First-principles data

DFT (r2SCAN) run on intermetallic Hf₂CuSn (P4/mmm) finished: density of states within about 0.2 eV of the Fermi level = 0.738 states/eV per atom, mean Fermi velocity = 3.952 10⁵ m/s, Drude plasma energy (mean over directions) = 4.582 eV, Drude plasma energy (in the basal plane) = 4.741 eV, Drude plasma energy (along c) = 4.246 eV, resistivity times mean free path, ρλ (mean over directions) = 11.29 10⁻¹⁶ Ω m²
DFT (r2SCAN) run on MgPbSSe (P4/mmm), lattice fixed to that of MgCdSSe finished: density of states within about 0.2 eV of the Fermi level = 0.020 states/eV per atom
DFT-PBEsol run on Ti2TaCu (P4/mmm) finished: density of states within about 0.2 eV of the Fermi level = 1.261 states/eV per atom, mean Fermi velocity = 3.110 10⁵ m/s, Drude plasma energy (mean over directions) = 5.199 eV, Drude plasma energy (in the basal plane) = 5.555 eV, Drude plasma energy (along c) = 4.400 eV, resistivity times mean free path, ρλ (mean over directions) = 6.900 10⁻¹⁶ Ω m²
rMS-RPBEl run on intermetallic Ta₃Au (Pm3̄n), lattice fixed to that of Hf₃Au finished: density of states within about 0.2 eV of the Fermi level = 1.512 states/eV per atom